First-principles data

RuK₃Cl₆ [P2₁/c, no. 14] was studied in r²SCAN+rVV10, where its nearest-neighbour bond length d(Ru–Cl) equals 2.37 Å and its nearest-neighbour bond length d(K–Cl) equals 2.98 Å.
Within r2SCAN, Rh₃SrC [Pm-3m, no. 221] is found to have an imaginary part of the interband dielectric function at 3 eV of 11 and an imaginary part of the interband dielectric function at 5 eV of 4.3.
Ga₃CoNb₂ [P6₃/mmc, no. 194] was studied in r2SCAN, where its bulk modulus B0 equals 173 GPa.
Within r²SCAN+rVV10, Bi₂Au₄CaBa [R-3m, no. 166] is found to have a bare Drude plasma energy of 4.85 eV, a smallest principal value of unscreened ħω_p of 3.35 eV, a lowest-energy plasmon of 11.33 eV, a LSPR quality factor −ε′/ε″ (λ = 633 nm) of 0.58, a solar absorptance αs (opaque) of 36 % and a visible light transmission (VLT) through a 10 nm film of 37 %.